The etch step (*NH)2(*O)Si(OH) + HF(g) → (*NH)2SiF(OH) + *OH (HF breaking the Si-O back bond, with a neighbouring group of the surface as the proton's relay) on amorphous Si2N2O terminated with 1.7 NH2, 3.4 OH and 3.4 NH groups per nm² (at the Si that starts bonded to O at 1.62, O at 1.66, N at 1.70 and N at 1.73 Å, whose 1.66 Å bond breaks, 1.18 nm² cell) was studied in RPBE//r2SCAN+rVV10 (remark: not checked against measurements; one patch of a glass that a learned potential made; one site of one small amorphous model; the surface is metastable, as it has a lower form), where its pre-reaction adsorption energy (negative = favorable) equals -0.48 eV.
Within PBEsol on rescaled r2SCAN geometries, an extra O atom in amorphous Mo36Si18N46 (mean over cells, without zero-point energy) (remark: not checked against measurements; the glass itself settled at a saddle, which makes this unsure; for H in metallic glasses such barriers are mostly above the measured ones; a learned potential made the glass) is found to have an Ea per atom for permeation from triplet O2(g) of -0.30 eV.
Germanium at the silicon position neighboring sulfur at the carbon position in 4H-SiC (on the hexagonal site of C and the hexagonal site of Si, net spin 1 μB at charge +1 and 0 μB at charge 0) was studied in HSE06 (remark: the pair isn't bound at some charges; such barriers missed their lab check, and real ones can be far lower), where its Eb (Marcus), electron capture, q = +1 equals 0.00 eV and its Eb,p (classical, CC diagram, q = 0 before capture) equals 2.26 eV.
Within r2SCAN+rVV10, a shorted capacitor of wurtzite Al0.67Sc0.33N (0001) on Mo(110) and under Ru(0001) (8 cation planes thick, ordered alloy with zigzag chains of the rarer cation, bcc Mo and hcp Ru strained to fit the film, abrupt single-domain model, at the bottom electrode) (remark: this method missed its lab check; includes any change in the interface's bonding) is found to have a change in the interfacial barrier EC − EF on ferroelectric switching (P away from minus toward the electrode) of -0.29 eV and an effective interfacial screening length of -0.012 Å.
A silver interstitial defect in monoclinic HfO2 (P2_1/c) (charge 0, spin 1/2, about C1 symmetry, nucleus: O with 4 Hf at 2.11 to 2.32 Å, 2.9 Å from the atom with the most spin) was studied in HSE06 (remark: this charge is never the stable one), where its smallest-magnitude principal value of the ¹⁷O hyperfine tensor equals -6.75 MHz, its ¹⁷O principal hyperfine coupling constant (middle by magnitude) equals -6.90 MHz, its ¹⁷O A-tensor eigenvalue of largest magnitude equals -28.3 MHz and its core-polarisation term of the isotropic ¹⁷O HFCC equals 5.25 MHz.
solid Gd(C9H19N2)(C5Me5)2 (C9H19N2 has SMILES CCC(=NC(C)C)[N-]C(C)C) (molecular crystal, space group P21/c, 4 formula units per primitive cell, hypothetical packing copied from the Y analogue) was studied in r2SCAN+rVV10//rev-vdW-DF2 (remark: the same calculation in rev-vdW-DF2 missed its lab check on differences between like compounds), where its magnitude of the static lattice energy (vibrations neglected) equals 156.9 kJ mol⁻¹ and its Δ_subH at 298 K (approximated by static Δ_subE − 2RT) equals 152.0 kJ mol⁻¹.
Within HSE06 on r2SCAN geometries, an O atom (bonded to 1 Ga and 2 Zn; 3.15 Å from the defect) at interstitial H (charge +1; as a hydroxyl; nearest metals Ga at 2.4 Å, Ga at 2.4 Å, Ga at 2.5 Å, Ga at 2.9 Å and Zn at 3.1 Å) in gallium zinc oxide (amorphous, 5 Ga per 1 Zn) (remark: such values missed their lab check; a learned potential made the glass) is found to have a C_Q (e²qQ/h) of ¹⁷O of 5.10 MHz.
Within r²SCAN, carbon diffusing interstitially in Mo3Si (Pm-3n) (remark: not checked against measurements) is found to have a classical energy barrier to three-dimensional migration (no ZPE) of 0.38 eV and a migration energy for three-dimensional diffusion including zero-point energy of 0.36 eV.
the gas-phase reaction Rh(Me-amd)(CO)2 + O → Rh(CH3NC(CH2)NCH3)(CO)2 + OH (Me-amd: N,N'-dimethylacetamidinate) was studied in transition-state theory with Eckart tunneling on ωB97M-V//ωB97X-D3(BJ) (remark: not checked against measurements; overstated, as the saddle lies below the reactants), where its log10 per-collision reaction probability (HPL, 100 °C) equals -1.3, its log10 per-collision reaction probability (HPL, 200 °C) equals -2.0, its log10 per-collision reaction probability (HPL, 300 °C) equals -2.3 and its log10 per-collision reaction probability (HPL, 400 °C) equals -2.6.
Within r2SCAN on HSE06 geometries, copper at the zinc position neighboring magnesium at the zinc position in B4 ZnO (charge +1, spin 1, about C1 symmetry, nucleus: Cu with 4 O at 1.89 to 1.90 Å, part of the defect and with the most spin) is found to have an atomic spin population (Voronoi partitioning) of 0.903 electrons.
A C atom (bonded to H and 2 O, and to N of the surface) of intact adsorbed HCOOH on clean (10-10) surface of GaN (coverage 1.01 per nm²) was studied in r2SCAN ΔSCF on r2SCAN+rVV10 geometries (remark: its lab check passed, but had no case like this; at best metastable, as a reacted form is lower), where its C 1s core ionization energy (relative to the vacuum level of the surface with no adsorbate, calibrated using one experimental peak) equals 292.60 eV.
aqueous [GeF(H2O)2]⁺ (trigonal pyramidal, singlet) was studied in B3LYP-D4/C-PCM with no outer waters, where its interatomic distance between bonded germanium and fluorine atoms equals 1.813 Å and its Ge–Ow bond distance equals 2.093 Å.